Computed values

## Y3SbO7 (No. 63), holes
r2SCAN + SOC results
Seebeck coefficient at 300 K (doping 1e+18 per cm³): 572 μV/K
Seebeck coefficient at 300 K (doping 1e+19 per cm³): 374 μV/K
Seebeck coefficient at 300 K (doping 1e+20 per cm³): 188 μV/K
Seebeck coefficient at 300 K (doping 1e+21 per cm³): 59 μV/K

## KLaO2 (No. 166), electrons
HSE06 + SOC results
Seebeck coefficient at 300 K (doping 1e+18 per cm³): -562 μV/K
Seebeck coefficient at 300 K (doping 1e+19 per cm³): -365 μV/K
Seebeck coefficient at 300 K (doping 1e+20 per cm³): -178 μV/K
Seebeck coefficient at 300 K (doping 1e+21 per cm³): -52 μV/K